Calculated properties

* hydroxylated α-Al2O3(0001), with 15.3 bridging OH per nm², reaction O-H* + AlBr3 → O-AlBr2* + HBr (first ligand exchange), 1.37 nm² cell: transition-state theory on r2SCAN+rVV10 (remark: this method missed its lab check on barriers; the products lie above the transition state) log10[k(100 °C)/s⁻¹], starting from the adsorbed state -0.9, log10[k(200 °C)/s⁻¹], starting from the adsorbed state 2.1, log10[k(300 °C)/s⁻¹], starting from the adsorbed state 4.0, log10[k(400 °C)/s⁻¹], starting from the adsorbed state 5.4
* CH3NCH2 on the (110) surface of tungsten: detailed balance with unit sticking on RPBE//rev-vdW-DF2 (remark: the same calculation in rev-vdW-DF2 missed its lab check on binding energies) log10 k_des (s⁻¹) at 200 °C -0.8, log10 k_des (s⁻¹) at 300 °C 2.4, log10 k_des (s⁻¹) at 400 °C 4.7
* gallium(III) arsenide in P63mc, slip by 1/3[1-100] on the (0001) plane, glide set: HSE06 on r2SCAN geometries (remark: not checked against measurements) γus (normal relaxation only) 1326 mJ/m², γ-surface energy at the full slip vector, atoms relaxed only perpendicular to the slip plane -31.2 mJ/m²
* melt-quenched amorphous InGaZnO4 (quench rate 270 K/ps), O atom (bonded to 1 In and 2 Zn; 3.23 Å from the defect) at interstitial H (charge +1; as a hydroxyl; nearest metals In at 2.4 Å, In at 2.6 Å, Zn at 2.8 Å, Zn at 2.8 Å and Ga at 2.8 Å): r²SCAN (remark: such values missed their lab check; a learned potential made the glass) ¹⁷O quadrupole coupling C_Q (eQV_zz/h) 5.46 MHz, η (EFG) 0.44
* the reaction AlH(dmap)* → AlH* + dmap* on Cu(111), dmap: 1-dimethylamino-2-propoxide: harmonic transition-state theory on r2SCAN+rVV10//rev-vdW-DF2 (remark: the same calculation in rev-vdW-DF2 missed its lab check on barriers; the saddle has no imaginary mode on a rigid slab; DFT didn't follow the whole path) log10 of the forward rate constant in s⁻¹ at 200 °C -4.7, log10 of the forward rate constant in s⁻¹ at 300 °C -1.7, log10 of the forward rate constant in s⁻¹ at 400 °C 0.5, log10 of the reverse rate coefficient in s⁻¹ per surface site at 300 °C, for unit coverages of the reacting species 9.0
* scandium-doped ZrO2, antipolar orthorhombic phase (Pbca), 18.8% of cation sites doped, 4.69% of oxygen sites vacant as compensation, unstressed, disorder represented by a single Zr26Sc6O61 quasirandom cell: HSE06 on r2SCAN+rVV10 geometries (remark: not checked against measurements; a more distorted form of the stress-free polar phase is lower) relative energy (polar Pca2_1 phase = 0) -24.2 meV per formula unit
* the gas-phase dissociative electron attachment e⁻ + IrClBr3 → IrBr3⁻ + Cl: B2GP-PLYP-D3(BJ)//ωB97X-D3(BJ) (remark: not checked against measurements; a ground state's spin is unsure) Eth (thermochemical, 0 K) -0.90 eV
* gaseous TaCl3(OtBu), name: (tert-butoxo)trichlorotantalum: binary-encounter-Bethe (BEB) theory on Hartree-Fock orbitals with an ωB97M-V threshold (remark: not checked against measurements; Hartree-Fock's electronic state may differ from DFT's) maximum total electron ionization cross section σ_max 24.1 Å², electron energy at the peak of the ionisation cross section 76 eV
* the gas-phase dissociative ionization e⁻ + YCl3(OMe2) → YCl2(OMe2) + Cl⁺ + 2 e⁻: r2SCAN-D4//ωB97X-D3(BJ) (remark: not checked against measurements) Eth (thermochemical, 0 K) 18.62 eV
* 4H-carborundum in P63mc, N_C-As_Si associate, 4H polytype, charge +1, spin 1/2, on the hexagonal site of C and the quasi-cubic site of Si, about Cs symmetry, nucleus: As with 3 C at 1.92 Å, part of the defect and with the most spin: DD-PBE0 on HSE06 geometries (remark: the isotropic part lacks core polarization) ⁷⁵As isotropic hyperfine coupling constant a_iso 1838 MHz, ⁷⁵As anisotropic HFCC (A∥ − A_iso)/2 148 MHz
* otherwise passivated Si(001)-(2×1):Cl surface, reaction H2O(g) → OH* + H* (dissociative adsorption) at the two atoms of one dimer (bare Si and bare Si), A_cell = 2.36 nm²: r2SCAN+rVV10 surface-normal dipole of the simulation cell at the TS minus that of the surface before reaction (positive outwards) 0.18 e Å, net charge on the reacting O atom from Hirshfeld population analysis of the transition state -0.17 e, net charge on the reacting H atom from Hirshfeld population analysis of the transition state 0.06 e, change in the cell's outward dipole (with the products adsorbed, from the surface before the step) 0.08 e Å
* OH-terminated amorphous SiO2 (4.1 OH nm⁻²), reaction Ru(dmbd)(CO)3 → Ru(dmbd)(CO)2* + CO (Ru(dmbd)(CO)3 = tricarbonyl(2,3-dimethylbutadiene)ruthenium) at a full inhibitor layer of (dimethylamino)trimethylsilane (bound by SiMe3(NMe2) + H* → SiC3H9* + C2H7N; 2.8 per nm²), less one molecule per cell,, in-plane cell area 1.45 nm²: ωB97M-V//r2SCAN+rVV10 (remark: not checked against measurements; from a constrained structure, not a true saddle; one patch of a glass that a learned potential made; the constraint may raise the top; the slab has a lower form; the true top may be higher) ETS relative to the separated reactants 1.92 eV, energy barrier with respect to the adsorbed state 2.64 eV
* amorphous In-Zn-O with In:Zn = 5:1, O atom (bonded to 4 In and 1 Zn; 2.87 Å from the defect) at interstitial H (charge -1; as H on metal; nearest metals In at 1.9 Å, In at 1.9 Å, Zn at 2.8 Å, Zn at 2.9 Å and In at 3.1 Å): HSE06 on r2SCAN geometries (remark: such values missed their lab check; a learned potential made the glass; usually not the lowest form at this charge; includes a lasting rearrangement of the glass) ¹⁷O quadrupole coupling C_Q (eQV_zz/h) 1.60 MHz
* vacancy-compensated antipolar Pbca-HfO2 (12.5 cation% Al, 6.25 cation% Ti, 3.12% of O sites vacant), unstressed, disorder represented by a single Hf26Al4Ti2O62 quasirandom cell: DFT-LDA (remark: not checked against measurements) shortest lattice parameter of the pseudocubic cell 4.900 Å, median of the three pseudocubic lattice parameters 4.956 Å, longest pseudocubic lattice constant 5.108 Å
* the gas-phase dissociative ionization e⁻ + Al(SiMe3)Cl → Al(SiMe3) + Cl⁺ + 2 e⁻: B2GP-PLYP-D3(BJ)//ωB97X-D3(BJ) (remark: not checked against measurements) Eth (thermochemical, 0 K) 16.92 eV
* β-phase Si3N4(0001) covered by 6.0 OH and 6.0 NH per nm², reaction O-H* + Mo(MeCp)(CO)2(NO) → O-Mo(CO)2(NO)* + MeCpH (Mo(MeCp)(CO)2(NO) = dicarbonyl(methylcyclopentadienyl)(nitrosyl)molybdenum), lateral cell area 1.50 nm², under 10 Pa of gas: transition-state theory on optB88-vdW//r2SCAN+rVV10 (remark: r2SCAN+rVV10 missed its lab check on sticking probabilities; a higher saddle may lie on the way; an unconfirmed saddle; the slab has a lower form) Arrhenius activation energy of the reaction from the adsorbed state at 250 °C 1.39 eV, log10 of the rate constant from the adsorbed state in s⁻¹ at 250 °C -1.3, log10 of the reactive sticking probability at 250 °C -11.5
* monoclinic HfO2 in P21/c, interstitial F next to interstitial H, charge -1, spin 1/2, about C1 symmetry, nucleus: Hf with 7 O at 2.04 to 2.25 Å, 3.52 Å from the atom with the most spin: HSE (remark: hardly checked against measurements for such a metal; this charge is never the stable one; the orbital term is left out, and may be large; the isotropic part lacks core polarization) hafnium-177 hyperfine interaction tensor eigenvalue closest to zero 11.3 MHz, ¹⁷⁷Hf A-tensor eigenvalue of intermediate magnitude 12.3 MHz, ¹⁷⁷Hf principal hyperfine coupling constant (largest in magnitude) 12.6 MHz
* amorphous mixed oxide of indium, gallium and zinc in the atomic proportions 2:1:1, O atom (bonded to 2 In and 1 Ga at 1.88 to 2.20 Å), defect-free, melt-quenched sample 2: r²SCAN (remark: such values missed their lab check; a learned potential made the glass) ¹⁷O quadrupole coupling C_Q (eQV_zz/h) 5.34 MHz, η (EFG) 0.43
* amorphous mixed oxide of indium, gallium and zinc in the atomic proportions 4:1:1, O atom (bonded to 2 In and 1 Ga; 2.55 Å from the defect) at an O vacancy holding two H (charge 0; as two H on metals; the missing O was bonded to 3 In and 1 Ga; nearest metals In at 2.2 Å, In at 2.2 Å, In at 2.2 Å, Ga at 2.3 Å and In at 3.1 Å): LAK on r2SCAN geometries (remark: such values missed their lab check; a learned potential made the glass) ¹⁷O quadrupole coupling C_Q (eQV_zz/h) 5.15 MHz
* B-doped wurtzite GaN with B on 8.33% of cation sites, film orientation (0001), biaxial strain -2%, one Ga44B4N48 SQS, switching path: uniform, via layered hexagonal: r2SCAN+rVV10 Ps along c (ΔP/2) 146.4 μC cm⁻², average displacement of the anions with respect to the cations 1.314 Å, effective charge of an anion over its travel -2.91 e
* third transition state in the aqueous cleavage of the Si-O bond of Si(OH)F2-OSiH3 (a cluster model of SiO2) by HF with H3O⁺, 3 further explicit waters, etchant at 1 mol/L, its parts already together, associative path; at this point: Si-O breaks: B3LYP-D4/C-PCM Si–O distance to the leaving group 2.659 Å, magnitude of the unstable-mode frequency 78 cm^-1
* sixth transition state in the aqueous cleavage of the Si-O bond of Si(NH2)3-OSiH3 (a cluster model of silicon oxynitride) by water (helped by H3PO4), 3 further explicit waters, etchant at 1 mol/L, associative path; at this point: Si-O breaks and H transfer: B3LYP-D4/C-PCM Si–O distance to the leaving group 2.467 Å, magnitude of the unstable-mode frequency 108 cm^-1
* Ta at the Σ5 (001) twist boundary in body-centred cubic Mo, solute coverage of one atom per 0.99 nm²: r²SCAN (remark: only its sign was checked against measurements) change in ideal work of separation per segregant atom, Rice-Wang thermodynamic model, segregant at its most favourable site on either fracture surface (negative if embrittling) 0.18 eV, change in work of separation per unit area (solute at its most stable site on either fracture surface) 0.03 J/m2
* a regular O atom near the interface of amorphous HfO2 on amorphous InGaZnO4, 6.4 Å into the amorphous InGaZnO4 from interface 1, total charge +1, reaction: O-H → H on another O, sought towards the channel's middle: r2SCAN + transition-state theory with a kT/h prefactor (remark: one path at one site in one model; not checked against measurements) log10 of the ZPE-corrected reverse rate constant in s⁻¹ at 125 °C 9.8, log10 of the ZPE-corrected reverse rate constant in s⁻¹ at 400 °C 11.3